MACE-MPA-0 (machine-learned potential) run on Ba2SnTe3 (space group C2/m) finished: volume per atom = 40.5 Å³ per atom
GGA-PBEsol run on cubic Cu₄InSc (space group F-43m), +2.4% uniaxial deformation along [001] finished: volume per atom = 14.3 Å³ per atom
DFT-LDA run on half-Heusler CdLiSb finished: volume per atom = 23.1 Å³ per atom
N12 run on orthorhombic Al₄AsP₂Sb (space group Amm2) finished: volume per atom = 22.4 Å³ per atom